Computed values

Experiment gives SnO2 (P42/mnm) a band gap of 3.6 eV (0 K). According to HSE06, SnO2 (C2/m) has a computed bandgap of 2.97 eV.
According to HSE06, TiOsAs (P4/nmm, tetragonal) has a computed bandgap of 0.00 eV.
According to r²SCANh, NdCrOS (R-3m) (remark: 4f levels left out) has a computed bandgap of 1.16 eV.
At the r2SCAN level, Hf₅Ge₃C (P6₃/mcm, hexagonal) shows a computed bandgap of 0.00 eV.